{"compound": "TaSe2 (tantalum(IV) selenide)", "space_group": "P63/mmc", "system": "vanadium on the Ta site, 1 in 8", "method": "LDA", "remark": "doubtful", "substitutional energy [eV]": 0.44}
{"compound": "β-TaNO(010) surface", "space_group": "P21/c", "system": "5.1 Å film", "method": "MACE-MPA-0+D3(BJ) (machine-learned potential)", "surface formation energy [J/m2]": 3.18}
{"compound": "chalcopyrite ZnGeAs2", "space_group": "I-42d", "system": "(110) surface, 6.1 Å film", "method": "optB86b-vdW", "remark": "doubtful: it includes the strain energy of another functional's geometry", "surface formation energy [J/m2]": 0.78}
{"compound": "moncheite (platinum ditelluride)", "system": "(11-20) slab, 10.1 Å film", "method": "SevenNet-l3i5 (machine-learned potential)", "surface formation energy [J/m2]": 0.60}